Computed values

crystal; theory; remark; result
Pm-3m TiTc(100) on Pmn21 Ag3PS4(100), fit 2; r2SCAN+rVV10 with HSE06 band edges; this method failed a lab check: a barrier's change between two metals on one substrate; "electron Schottky barrier 1.05 eV; hole Schottky barrier 1.24 eV"
MoS2 monolayer contacted by NbSe2; r2SCAN+rVV10 with HSE06 band edges; this method failed a lab check: a barrier's change between two contacts, against spectra; "electron Schottky barrier 1.40 eV; hole Schottky barrier 0.678 eV"
fcc Au(110)/tetragonal AlGaAs2(100) [zincblende (110)]; r2SCAN+rVV10 with HSE06 band edges; this method failed a lab check: a barrier's change between two metals on one substrate; "electron Schottky barrier 1.12 eV; hole Schottky barrier 0.630 eV"
Fm-3m Au(110) on Fd-3m Ca2Ta2O7(110); r2SCAN+rVV10 with HSE06 band edges; this method failed a lab check: a barrier's change between two metals on one substrate; "electron Schottky barrier 1.88 eV; hole Schottky barrier 1.83 eV"
cubic NiMnSb(100)/tetragonal SnF4(001); r2SCAN+rVV10 with HSE06 band edges; this method failed a lab check: a barrier's change between two metals on one substrate; "electron Schottky barrier -0.0212 eV; hole Schottky barrier 5.56 eV"
MAX-phase Zr2InN(0001)/tetragonal Cu2HgGeS4(001); r2SCAN+rVV10 with HSE06 band edges; this method failed a lab check: a barrier's change between two metals on one substrate; "electron Schottky barrier 0.571 eV; hole Schottky barrier 0.512 eV"
fcc Au(111)/rhombohedral AlF3(0001), coincidence cell 4; r2SCAN+rVV10 with HSE06 band edges; this method failed a lab check: a barrier's change between two metals on one substrate; "electron Schottky barrier 1.55 eV; hole Schottky barrier 9.19 eV"
Fm-3m Cu(110) on Fm-3m Rb2TeCl6(111), fit 3; r2SCAN+rVV10 with HSE06 band edges; this method failed a lab check: a barrier's change between two metals on one substrate; "electron Schottky barrier 1.36 eV; hole Schottky barrier 1.72 eV"
Ti-terminated orthorhombic perovskite-structured CaTiO3(010)/NiAl(110) interface; r2SCAN+rVV10 with HSE06 band edges; -; electron Schottky barrier 0.436 eV
Ga2O3(0001) (corundum type)/Re(0001) interface; r2SCAN+rVV10 with HSE06 band edges; -; electron Schottky barrier 1.64 eV
cubic FeRh(110)/cubic Xe(110); r2SCAN+rVV10 with HSE06 band edges; this method failed a lab check: a barrier's change between two metals on one substrate; "electron Schottky barrier 2.97 eV; hole Schottky barrier 4.00 eV"
hexagonal LaCu2(10-11)/trigonal CaSb2O6(10-12); r2SCAN+rVV10 with HSE06 band edges; this method failed a lab check: a barrier's change between two metals on one substrate; "electron Schottky barrier 0.113 eV; hole Schottky barrier 4.69 eV"
P63/mmc Ti3Al(0001) on Fd-3m MgAl2O4(111); r2SCAN+rVV10 with HSE06 band edges; this method failed a lab check: a barrier's change between two metals on one substrate; "electron Schottky barrier 2.26 eV; hole Schottky barrier 5.01 eV"
α-Al(100)/rhombohedral In6WO12(11-20), coincidence cell 2; r2SCAN+rVV10 with HSE06 band edges; this method failed a lab check: a barrier's change between two metals on one substrate; "electron Schottky barrier 0.118 eV; hole Schottky barrier 3.60 eV"
Fm-3m NbN(100) on R-3m B6P(10-11); r2SCAN+rVV10 with HSE06 band edges; this method failed a lab check: a barrier's change between two metals on one substrate; "electron Schottky barrier 1.49 eV; hole Schottky barrier 1.72 eV"
fluorite-structured CaF2(111)/Cu(111) interface; r2SCAN+rVV10 with HSE06 band edges; -; electron Schottky barrier 4.03 eV
phosphorene monolayer contacted by Mo(100); r2SCAN+rVV10 with HSE06 band edges; "the sheet didn't stay whole; this method failed a lab check: a barrier's change between two contacts, against spectra"; "electron Schottky barrier 0.836 eV; hole Schottky barrier 0.681 eV"
P4/mmm CoPt(001) on Pnma LaFeO3(100); r2SCAN+rVV10 with HSE06 band edges; this method failed a lab check: a barrier's change between two metals on one substrate; "electron Schottky barrier 1.19 eV; hole Schottky barrier 2.46 eV"
cubic ZrRu(100)/cubic MgTe2(100); r2SCAN+rVV10 with HSE06 band edges; this method failed a lab check: a barrier's change between two metals on one substrate; "electron Schottky barrier 1.43 eV; hole Schottky barrier 0.312 eV"
GeS monolayer contacted by IrO2(110); r2SCAN+rVV10 with HSE06 band edges; "the sheet didn't stay whole; this method failed a lab check: a barrier's change between two contacts, against spectra"; "electron Schottky barrier 1.49 eV; hole Schottky barrier 0.911 eV"
InSe monolayer contacted by 1T-TaS2; r2SCAN+rVV10 with HSE06 band edges; this method failed a lab check: a barrier's change between two contacts, against spectra; "electron Schottky barrier 1.05 eV; hole Schottky barrier 1.36 eV"
Pm-3m TiRu(100) on 4H SiC(10-10); r2SCAN+rVV10 with HSE06 band edges; this method failed a lab check: a barrier's change between two metals on one substrate; "electron Schottky barrier 1.55 eV; hole Schottky barrier 1.59 eV"
Cmcm ScGe2(010) on Cmcm InPO4(011); r2SCAN+rVV10 with HSE06 band edges; this method failed a lab check: a barrier's change between two metals on one substrate; "electron Schottky barrier 1.05 eV; hole Schottky barrier 3.48 eV"
YSi on Si(110); r2SCAN with HSE06 band edges; this method failed a lab check: a barrier's change on adding atoms; "electron Schottky barrier 0.543 eV; hole Schottky barrier 0.576 eV"
trigonal PtSe2(0001)/orthorhombic CsS(010); r2SCAN+rVV10 with HSE06 band edges; this method failed a lab check: a barrier's change between two metals on one substrate; "electron Schottky barrier 2.28 eV; hole Schottky barrier 0.428 eV"
body-centered tetragonal In(110)/rhombohedral KPrTe2(10-14); r2SCAN+rVV10 with HSE06 band edges; "this method failed a lab check: a barrier's change between two metals on one substrate; 4f levels left out"; "electron Schottky barrier 0.778 eV; hole Schottky barrier 0.823 eV"
face-centered cubic Ag(111)/monoclinic ScAl3N4(010) [wurtzite (11-20)]; r2SCAN+rVV10 with HSE06 band edges; this method failed a lab check: a barrier's change between two metals on one substrate; "electron Schottky barrier 2.59 eV; hole Schottky barrier 2.45 eV"
Pm-3m TmAu(100) on Cmc21 SrBi2Ta2O9(100); r2SCAN+rVV10 with HSE06 band edges; "this method failed a lab check: a barrier's change between two metals on one substrate; 4f levels left out"; "electron Schottky barrier 0.468 eV; hole Schottky barrier 3.27 eV"
GaSb(110) with a Gd overlayer; r2SCAN with HSE06 band edges; "this method failed a lab check: a barrier's change between two contacts on one III–V crystal; this method failed a lab check: a barrier's change between two nitrides or other such compounds on Si or Ge; 4f levels left out"; "electron Schottky barrier 0.392 eV; hole Schottky barrier 0.145 eV"
Pd(001) on MgTiO3(0001) (ilmenite structure); r2SCAN+rVV10 with HSE06 band edges; -; electron Schottky barrier 2.41 eV
face-centered cubic Ag(111)/tetragonal KAgO(110), coincidence cell 2; r2SCAN+rVV10 with HSE06 band edges; this method failed a lab check: a barrier's change between two metals on one substrate; "electron Schottky barrier 1.16 eV; hole Schottky barrier 1.80 eV"
cubic Ir(100)/tetragonal BaZrN2(001); r2SCAN+rVV10 with HSE06 band edges; this method failed a lab check: a barrier's change between two metals on one substrate; "electron Schottky barrier 0.787 eV; hole Schottky barrier 1.20 eV"